Computed values

crystal, system, theory, remark, result
peroxo species hosting self-trapped holes (charge state +2) in amorphous In-Ga-Zn-O (cation composition 2:1:2), "on atoms within a few Å of an O site at the top of the valence band, originally bonded to In at 2.06 Å, In at 2.08 Å, Zn at 2.09 Å, Zn at 2.20 Å", DFT (r2SCAN), "a learned potential made the glass; not checked against measurements, and a related check on crystals missed; one site in one model; the holes would rather be in the valence band", transition level ε(0/+2) measured down from the CBM 1.42 eV; transition level ε(0/+2) measured from the VBM -0.26 eV
short-circuited W(110)/Pca2_1-Hf0.5Zr0.5O2(001)/W(110) heterostructure, "8 cation planes thick, ordered alloy, bcc W strained to fit the film, abrupt single-domain model, polarization counted from cubic fluorite, with 1/2 O removed and 1/2 N added for each outermost cation at its top interface", PBEsol with a finer k-mesh on r²SCAN+rVV10 geometries, not checked against measurements, areal energy difference ΔE/A (polarised up minus polarised down) 0.04 J m⁻²